Simulation summary

1. Ba16GeO17 (space group P1, triclinic): r2SCAN+rVV10 with independent particles and HSE06's gap spread of the onset of absorption between polarisations 0.28 eV, electronic permittivity by independent particles 3.92, limiting solar efficiency of a film 500 nm thick 3.6 %, absorption coefficient at 589 nm 0.00 per μm